{"compound": "clean (100)-oriented molybdenum surface", "system": "recoil ejection of Mo from the surface, initial kinetic energy 8.699 eV on the highest Mo atom (Mo-Mo bonds to the surface: 9), velocity 25° from the outward normal at a random open azimuth, 0.79 nm² cell, 0 K, one trajectory", "method": "r2SCAN molecular dynamics", "attractive force drawing Mo back to the surface after 148.22 fs [eV/Å]": 0.89, "attractive force drawing Mo back to the surface after 186.66 fs [eV/Å]": 0.61, "attractive force drawing Mo back to the surface after 235.38 fs [eV/Å]": 0.35}